Simulation summary

| crystal | space group | system | functional | remark | result |
|---|---|---|---|---|---|
| In2BiSbTe6 | Cm, No. 8 | +4.5% [100]/[010] shear strain | rVV10 | doubtful: the k-mesh, or the interpolation on it, may be too coarse | DOS near E_F (about ±0.2 eV) 0.176 states/eV per atom |
| Zn2Ru4NbGe | P4/mmm, No. 123 | - | HSEsol | - | DOS near E_F (about ±0.2 eV) 0.470 states/eV per atom |
| WPtCu | P4/nmm | -1% biaxial strain in the (110) plane | r²SCAN+D3(BJ)+SOC | - | DOS near E_F (about ±0.2 eV) 0.408 states/eV per atom; strain energy per atom 2.521 meV per atom; half-trace of the in-plane stress tensor (compression negative) -2.895 GPa |
| InPdCu | C2/m, No. 12 | at the lattice parameters of PtPdIn | GGA-PBEsol | - | DOS near E_F (about ±0.2 eV) 0.399 states/eV per atom; intraband plasma frequency ω_p (isotropic average) 7.199 eV; direction-averaged ρλ 8.848 10⁻¹⁶ Ω m² |
| HfCu2Al | P63/mmc | - | DFT-LDA | - | DOS near E_F (about ±0.2 eV) 0.339 states/eV per atom |
| Cd3N2 | P-3m1 | on the lattice of Ca3N2 | optB88-vdW | - | DOS near E_F (about ±0.2 eV) 0.121 states/eV per atom |
| Au3Hf2 | P4/nmm, No. 129 | at the lattice parameters of Ti2Au3 | HSE06 hybrid DFT | - | DOS near E_F (about ±0.2 eV) 0.227 states/eV per atom |
| RhNiSb | P4/nmm | - | HSE06 hybrid DFT | - | DOS near E_F (about ±0.2 eV) 0.117 states/eV per atom |
| NiRu | Pmmn, No. 59 | - | GGA-PBEsol | - | DOS near E_F (about ±0.2 eV) 1.081 states/eV per atom; ⟨v_F⟩ 3.424 10⁵ m/s; intraband plasma frequency ω_p (isotropic average) 6.046 eV; direction-averaged ρλ 5.811 10⁻¹⁶ Ω m² |
| Ni3PtSe6 | R3, No. 146 | - | GGA-PBEsol | - | DOS near E_F (about ±0.2 eV) 0.534 states/eV per atom; G_H 35.80 GPa; E_VRH 97.33 GPa; C11 178.8 GPa; C12 90.57 GPa; C13 97.38 GPa |
| AlB2-type yttrium disilicide | - | uniaxial strain ε = +1.6% along [0001] | TPSS | - | DOS near E_F (about ±0.2 eV) 0.569 states/eV per atom; ⟨v_F⟩ 7.156 10⁵ m/s |
| Si5C | I-4m2, No. 119 | biaxial ε_∥ = +2.25%, (001) plane | r²SCAN+D3(BJ) | - | DOS near E_F (about ±0.2 eV) 0.025 states/eV per atom |
| La2RuCuZn4 | Amm2 | - | vdW-DF-cx | - | DOS near E_F (about ±0.2 eV) 0.551 states/eV per atom |
| ZnCuIrSr | R3m, No. 160 | - | HSE06 hybrid DFT | - | DOS near E_F (about ±0.2 eV) 0.347 states/eV per atom; ⟨v_F⟩ 6.097 10⁵ m/s; G_H 28.22 GPa; E_VRH 74.18 GPa; C11 154.3 GPa; C12 71.95 GPa |
| purple plague (AuAl2) | Fm-3m | -1.5% biaxial strain in the (111) plane, other dimensions held | r2SCAN meta-GGA | - | DOS near E_F (about ±0.2 eV) 0.289 states/eV per atom; ⟨v_F⟩ 11.17 10⁵ m/s; strain energy per atom 7.050 meV per atom; half-trace of the in-plane stress tensor (compression negative) -4.348 GPa |
| AgTiZr | P4/mmm, No. 123 | at the lattice parameters of ZrTiCu | r²SCAN+SOC | - | DOS near E_F (about ±0.2 eV) 0.494 states/eV per atom |
| LiS8 | P-1, No. 2 | external pressure of 4.5 GPa | SCAN+rVV10 | - | DOS near E_F (about ±0.2 eV) 0.226 states/eV per atom |
| SnInMg2Sr | I4mm, No. 107 | - | r2SCAN meta-GGA | - | DOS near E_F (about ±0.2 eV) 0.234 states/eV per atom; intraband plasma frequency ω_p (isotropic average) 4.017 eV; ab-plane unscreened plasma frequency 4.540 eV; c-axis Drude plasma frequency 2.679 eV; direction-averaged ρλ 26.76 10⁻¹⁶ Ω m²; bulk resistivity × MFP, basal plane 21.11 10⁻¹⁶ Ω m² |
| Ni2AgCuIn2 | P3m1 | - | EV93 | - | DOS near E_F (about ±0.2 eV) 0.475 states/eV per atom |
| Co2LiSi | Fm-3m, No. 225 | at the lattice parameters of LiRh2Si | AM05 | - | DOS near E_F (about ±0.2 eV) 0.826 states/eV per atom; ⟨v_F⟩ 2.966 10⁵ m/s; maximum spin magnetic moment on a single atom 0.000 μ_B |
| In3GaN2As2 | Cmm2 | - | rev-vdW-DF2 | - | DOS near E_F (about ±0.2 eV) 0.199 states/eV per atom |
| AgCuSr | P-6m2, No. 187 | - | GGA-PBEsol | - | DOS near E_F (about ±0.2 eV) 0.400 states/eV per atom; G_H 20.49 GPa; E_VRH 53.89 GPa; C11 90.20 GPa; C12 52.16 GPa; C13 33.40 GPa |
| Fe4Eu2AsP3 | Amm2, No. 38 | - | HSEsol | doubtful | DOS near E_F (about ±0.2 eV) 0.280 states/eV per atom |
| HfNb3Sn2 | Amm2 | - | optB86b-vdW | - | DOS near E_F (about ±0.2 eV) 0.695 states/eV per atom |